First-principles data

| compound | symmetry | theory | result |
|---|---|---|---|
| C₈H₈Cl₂O₆ | P2₁/c | HSE06 | calculated direct gap E_g^dir 3.81 eV; calculated band-gap energy (incl. SOC) 3.81 eV |
| Y4SnSb2 | I-42d | r2SCAN+rVV10 | magnitude of C_Q(Sb) 112 MHz; position of the highest-frequency peak in the antimony NQR spectrum 33.4 MHz |